r2SCAN+rVV10 gives Ba3SrNb2O9 in P63/mmc a theoretical density of 5.60 g/cm³, an E_hull (compound itself excluded from the hull) of 14 meV/atom and a cohesive energy Ec of 6.41 eV/atom. HSE06 gives tetragonal BeP2 in I4_1/amd, no. 141 a theoretical smallest direct band-gap energy Eg,dir of 0.40 eV. r²SCAN gives triclinic Ca2NbN3 in P-1, no. 2 an electron density-of-states effective mass of 0.57 mₑ, an electron effective mass in the lightest direction of 0.29 mₑ, a maximum directional electron effective mass of 0.86 mₑ, a splitting between the lowest and next conduction bands at the conduction band minimum of 1.43 eV, a hole density-of-states effective mass of 1.34 mₑ and a smallest principal effective mass of holes of 0.69 mₑ. r²SCAN gives tetragonal TiSi11N16 in P-4, no. 81 a theoretical density of 3.52 g/cm³, an E_hull (compound itself excluded from the hull) of 126 meV/atom and a cohesive energy Ec of 5.93 eV/atom.